* non-crystalline Ga-Zn oxide of metal composition Ga:Zn = 1:1, Zn atom (bonded to 4 O; 2.99 Å from the defect) at an O vacancy (charge 0; the missing O was bonded to 2 Ga and 1 Zn; nearest metals Zn at 1.5 Å, Ga at 1.6 Å, Ga at 2.5 Å, Zn at 3.0 Å and Ga at 3.3 Å): LAK on r²SCAN geometries (remark: such values missed their lab check; a learned potential made the glass) quadrupole coupling C_Q of ⁶⁷Zn 39.6 MHz